[r2SCAN] Mo at the Σ9 (221)[1-10] symmetric tilt grain boundary in fcc Rh, substituting for Rh 1.7 Å from the boundary plane, one solute atom per 0.87 nm² (remark: this method missed its lab check): E_seg relative to a substitutional site in bulk Rh (negative if bound) = 0.17 eV